Computed values

Calculations on PtAgNi2Al4 [Amm2] (lattice fixed to that of PtCoNi2Al4) with DFT (r2SCAN) yield a density of states within about 0.2 eV of the Fermi energy of 0.273 states/eV per atom.

Calculations on Ba2CdPb7 [P-4m2] (lattice fixed to that of Ba2CdIn7) with DFT-PBEsol yield a density of states within about 0.2 eV of the Fermi energy of 0.405 states/eV per atom.

With DFT (r2SCAN), we obtain for Zr3GaN [Cmcm] (-1% uniaxial strain along [001]) a density of states within about 0.2 eV of the Fermi energy of 0.535 states/eV per atom, a strain energy per atom of 1.333 meV per atom and a uniaxial stress (+ tensile, − compressive) of -2.439 GPa.

With DFT-PBEsol, we obtain for Fe2Pt2PdNi [P4mm] a density of states within about 0.2 eV of the Fermi energy of 1.018 states/eV per atom, a near-EF spin polarization of -47.69 %, a largest atomic spin magnetic moment of 2.894 μ_B, a magnetocrystalline anisotropy energy (MAE, easy axis positive) of 0.872 meV per atom, a MAE density (easy axis if positive) of 10.63 MJ/m³ and a M_orb for the most magnetic atomic species of 0.066 μ_B.